| Crystal | Symmetry | Case | Method | Remark | Result |
|---|---|---|---|---|---|
| WFe4 | I4/m | - | rev-vdW-DF2 | doubtful | density of states within about 0.2 eV of the Fermi level 1.507 states/eV per atom |
| Co-Ni-Al compound Co3NiAl4 | Im-3m | - | MACE-MPA-0 (machine-learned potential) | - | energy of formation -0.6 eV per atom |
| ordered Mg0.4Hg0.2Zn0.4Te | I-4m2 | - | PET-OMat-S+D3(BJ) (machine-learned potential) | - | energy of formation -0.5 eV per atom |
| cadmium tin arsenide (CdSnAs2) | Ama2 | under biaxial strain of -0.75% in the (001) plane | r2SCAN | - | longest distance from Sn to its first shell of neighbours 2.719 Å; strain normal to the (001) plane 0.928 % |
| NaSeO2F | P2_1/m | - | HSE06 | - | volume 16 Å³ per atom |
| Co3PtNi2 | P3m1 | - | MACE-MPA-0 (machine-learned potential) | - | volume 12 Å³ per atom |
| PoCl2 | Fm-3m | - | PBEsol+SOC | - | energy relative to the P4/mmm structure -34.09 meV/atom |
| ordered In0.25Al0.75Se | P6_3mc | - | r2SCAN+D3(BJ) | - | calculated smallest direct gap 2.086 eV |
| niobium vanadium bromide NbVBr6 | Fm-3m | under 2 GPa | r2SCAN | - | lattice constant a 10.19 Å; density 3.917 g/cm³; mean distance to the nearest neighbour 2.536 Å; shortest distance from V to its first shell of neighbours 2.560 Å; longest distance from V to its first shell of neighbours 2.560 Å; change in volume -4.978 % |
| Na2CdGeSe3Te | Cm | - | r2SCAN | doubtful | hole mass (harmonic mean over directions) 0.874 m_e |
| Pt-Co-Al compound Pt2CoAl3 | P4/mmm | - | PET-OMat-S (machine-learned potential) | - | volume 14 Å³ per atom |
| platinum silver fluoride PtAgF6 | R-3 | under 8 GPa | PBEsol | - | volume 12 Å³ per atom |
| Cs2TlPO4 | Imm2 | - | PBEsol | - | volume 21 Å³ per atom |
| Ni2InCuSn4 | P-3m1 | - | r2SCAN | - | bulk modulus 87 GPa |
| tin cadmium zinc selenide SnCdZnSe3 | Imm2 | - | PBEsol | - | hole mass (harmonic mean over directions) 0.782 m_e |
| ordered SnSi2.5Ge0.5C3 | R3m | under 5 GPa | r2SCAN | - | density of states within about 0.4 eV of the Fermi level 0.090 states/eV per atom |